Compound, Symmetry, System, Functional, Remark, Critical defect concentration for a 10% drop in κ_L at 300 K [cm⁻³], Critical defect concentration for a 50% drop in κ_L at 300 K [cm⁻³]
3C-carborundum, "F4̄3m, No. 216", "carbon-site lithium, q = +3, off-site relaxation to a geometry resembling Li_i + neighboring vacancy, w/o free-carrier scattering", r2SCAN + T-matrix and Boltzmann transport, this method missed its lab check on dopants that give free carriers; the defect's scattering is probably a little low; may not be converged in the phonon mesh, 3.1e+18, 6.2e+19